Computed values

crystal	system	theory	nearest-neighbour distance from the molecule's Cl to surface Mo [Å]	nearest-neighbour distance from the molecule's Hf to surface Mo [Å]	maximum relative elongation of the molecule's Hf–Cl bonds on adsorption [%]	Bader net charge of the adsorbate [e]
clean Mo(110) surface	dichlorobis(cyclopentadienyl)hafnium adsorbed, slab cell with a surface area of 1.12 nm²	r2SCAN+rVV10	2.51	3.23	13	-0.58